formula  space group  method  energy of formation [eV per atom]
Nb2Pd  Fmmm, orthorhombic  r²SCAN  -0.24
monoclinic Gd2MoO6  -  r2SCAN+U+rVV10  -3.12
GaAlN2  I-42d  HSE06+D3  -1.11
V6Mo5Fe  Immm  r²SCAN  -0.10